DFT results

beta-gallium oxide, Tc dopant on a Ga site, on the Ga site with 6 O neighbours at a mean 2.00 Å, net spin 2 μB at charge +2 and 3 μB at charge +1; HISS (remark: the carrier changes its orbital on the way; such barriers missed their lab check, and real ones can be far lower); classical electron capture barrier at charge +2 from the configuration coordinate diagram: 2.07 eV; electron capture barrier from Marcus theory (initial charge state +2): 2.39 eV
α-quartz SiO2 [P3221], Ga on Si's site next to interstitial H, charge 0, atom: Ga with 4 O at 1.77 to 1.99 Å, part of the defect; HSE06 ΔSCF on r²SCAN geometries (remark: such values missed their lab check, which had only other elements); Ga 2p core-level shift with respect to Ga_Si in the -1 charge state: 1.77 eV
diamond cubic silicon [Fd-3m], complex of substitutional Zn and the H interstitial, charge 0, C1 but nearly Cs symmetry, local vibrational mode: the 2nd highest of 2, a bend or wag of H across its bonds to Si and Zn; r2SCAN meta-GGA (remark: a nearby empty level may soften the modes too much; less sure, as it changed much in a smaller cell); harmonic frequency shift on substituting ³⁰Si for ²⁸Si at a neighboring site 1.49 Å from the defect H atom: -3.8 1/cm
5-layer stack of BN in Ab Bc Ab Bc Cb stacking, sites lettered from the bottom, anions in capitals; HSE06 on r²SCAN+rVV10 geometries (remark: not checked against measurements); E_CBM(M) − E_vac (top side): -0.964 eV; layer-resolved CBM weight (layer 1, numbered bottom to top): 0.00 %; layer-resolved CBM weight (layer 2, numbered bottom to top): 8 %; layer-resolved CBM weight (layer 3, numbered bottom to top): 23 %; layer-resolved CBM weight (layer 4, numbered bottom to top): 42 %; layer-resolved CBM weight (layer 5, numbered bottom to top): 26 %